Computed values

## Zr2TiRh3 (space group Immm), (001) surface, 14.6 Å film
r2SCAN results
density of states within about 0.2 eV of the Fermi energy: 0.505 states/eV per atom

## Sr$_{6}$Pt$_{2}$Pd (space group P$\bar{3}$1m, no. 162), (10$\bar{1}$1) face, 14.1 Å film
PBEsol results
density of states within about 0.2 eV of the Fermi energy: 0.567 states/eV per atom

## Co$_{4}$Pd (space group R$\bar{3}$m, no. 166), (10$\bar{1}$1) face, 8.8 Å film
optPBE-vdW results
density of states within about 0.2 eV of the Fermi energy: 1.120 states/eV per atom
electron spin polarization in an energy window around E$_{F}$: -70.82 %
maximum site-projected spin moment: 1.913 μB

## Ti$_{4}$AlC$_{2}$S (space group P$\bar{6}$m2, no. 187)
LDA results
density of states within about 0.2 eV of the Fermi energy: 0.292 states/eV per atom

## In4SnTe5 (space group I4/mmm)
r²SCAN+SOC results
density of states within about 0.2 eV of the Fermi energy: 0.482 states/eV per atom

## Nb8Pt (space group I4/mmm), (100) surface, 9.7 Å film
HSE06 results
density of states within about 0.2 eV of the Fermi energy: 0.817 states/eV per atom

## TaGeSb, (100) film, about 7 Å thick (on the ordered crystal's own axes)
PBEsol results
density of states within about 0.2 eV of the Fermi energy: 0.787 states/eV per atom

## PdAu2Sn2Sb2 (space group C2/m), (110) surface, 11.9 Å film
MVS results
density of states within about 0.2 eV of the Fermi energy: 0.349 states/eV per atom

## Y2C, (001) film, about 8 Å thick
r2SCAN results
density of states within about 0.2 eV of the Fermi energy: 0.580 states/eV per atom

## RuRh$_{2}$ (space group P$\bar{3}$m1, no. 164), (11$\bar{2}$0) face, 5.3 Å film
optB86b-vdW results
remark: doubtful
density of states within about 0.2 eV of the Fermi energy: 1.742 states/eV per atom

## HfTiPd$_{4}$Al$_{2}$ (space group P$\bar{6}$m2, no. 187), (11$\bar{2}$0) face, 10.6 Å film
r²SCAN+D3(BJ) results
density of states within about 0.2 eV of the Fermi energy: 0.679 states/eV per atom

## Pd3Se2 (space group Cmcm), (100) surface, 5.4 Å film
PBEsol results
remark: doubtful
density of states within about 0.2 eV of the Fermi energy: 0.463 states/eV per atom